Simulation summary

| formula | symmetry | case | method | result |
|---|---|---|---|---|
| SnSi11 | Cm | neutral Sn-on-Si antisite (site 7 of 11), 36-atom cell | r2SCAN | average displacement of first-nearest-neighbor atoms away from the defect site 0.160 Å; largest atomic shift in the host crystal 0.200 Å |
| LaB₄C₂ | Amm2, No. 38 | neutral missing B atom (5-fold site), 28-atom cell | PBE | average displacement of first-nearest-neighbor atoms away from the defect site 0.077 Å; largest atomic shift in the host crystal 0.253 Å |
| CuIn₅S₄Se₄ | Cmm2, No. 35 | neutral missing S atom (next to 1 Cu and 2 In), 28-atom cell | PBE | average displacement of first-nearest-neighbor atoms away from the defect site -0.007 Å; largest atomic shift in the host crystal 0.644 Å |
| FeVTe₄ | P-6m2, No. 187 | neutral missing Te atom (next to 3 Fe), 24-atom cell | rev-vdW-DF2 | average displacement of first-nearest-neighbor atoms away from the defect site 0.393 Å; largest atomic shift in the host crystal 1.506 Å |
| GaAl₃O₆ | R3, No. 146 | neutral missing Al atom (site 3 of 3), 40-atom cell | LDA | average displacement of first-nearest-neighbor atoms away from the defect site 0.159 Å; largest atomic shift in the host crystal 0.288 Å |
| L12-ordered Au₃Cu | - | neutral missing Au atom, 32-atom cell | r2SCAN | average displacement of first-nearest-neighbor atoms away from the defect site -0.061 Å; largest atomic shift in the host crystal 0.096 Å |
| potassium tantalum oxide | Pm-3m, No. 221 | neutral missing Ta atom, 35-atom cell | PBEsol | average displacement of first-nearest-neighbor atoms away from the defect site 0.126 Å; largest atomic shift in the host crystal 0.179 Å |
| Hf3ZrMoWN6 | R3 | neutral Zr vacancy, 48-atom cell | r2SCAN | average displacement of first-nearest-neighbor atoms away from the defect site 0.079 Å |